Calculated properties

Q: What does vdW-DF give for Ta₂MoCN₂ (Pm)?
A: The DOS within ~0.4 eV of E_F is 0.223 states/eV per atom.

Q: What does r2SCAN meta-GGA give for Nb₄AuAlC₂(11-20) surface (P-6m2) (4.7-Å-thick slab)?
A: The average nearest-neighbor distance is 2.270 Å, the slab thickness d between the centres of the outermost atoms is 3.424 Å and the smallest interatomic separation is 2.057 Å.

Task: estimate the DFT (PBEsol) result for the neutral point defect Cu_Mg (4-fold site) in Mg₂Co₃CuO₈ (R3m) (supercell of 28 atoms).
Answer: total spin magnetic moment of the cell 5 μB and largest on-site spin moment 0.446 μB

Task: estimate the HSE06 hybrid DFT result for TiVC (I4₁md) (remark: doubtful: it includes the strain energy of another functional's geometry).
Answer: formation energy per atom -0.64 eV per atom